Within DFT (r2SCAN), full-Heusler Pd2HfGa is found to have a density of 11.85 g/cm³, an energy above competing phases of 33 meV/atom, a cohesive energy of 5.12 eV/atom and a states at Fermi level of 0.53 per eV per atom.
Within hybrid DFT (HSE06), Hg2ZnS3 (Cmc21) is found to have a calculated least direct gap of 1.26 eV.